[r2SCAN meta-GGA] Si dangling bond (backed by three O) with added S near the interface of SiO2 on Si0.75Ge0.25(110) strained to Si, distance from interface 2 into the amorphous SiO₂: 4.3 Å (remark: one site in one model; a lower structure may be missing; the same calculation in HSE06 missed its lab check): defect transition level (0/-1) above EV of Si₀.₇₅Ge₀.₂₅ = 0.05 eV